Computed values

With PBEsol ΔSCF on r²SCAN+rVV10 geometries, we obtain for a surface Hf atom (bonded to 6 O, and to S of the adsorbate; 1.8 Å below the adsorbate-free surface's top heavy atom) beside intact adsorbed PhSH on hydroxylated m-HfO₂(-111) slab with 2.3 singly coordinated and 2.3 bridge-bonded OH groups per nm² of surface (coverage 0.76 per nm²) (remark: its lab check passed, but had no case like this; its calibration, in a metal, may not carry over; less sure for a transition metal in a compound) a core-level Hf 4f7/2 binding energy (from the vacuum level of the adsorbate-free surface, calibrated to one measured line) of 21.01 eV.